First-principles data

When a surface Hf atom (bonded to 7 O and H; 3.7 Å below the adsorbate-free surface's top heavy atom) beside intact adsorbed AlHMe2 on a-HfO$_{2}$ (6.7 OH/nm²) (surface concentration Γ = 0.84 nm⁻²) is calculated with r²SCAN+rVV10 (remark: one small patch, and a learned potential made the glass), the minimum Hf–O bond length is 2.08 angstrom, the d$_{max}$(Hf–O) is 2.35 angstrom and the bond length d(Hf-H) is 2.08 angstrom.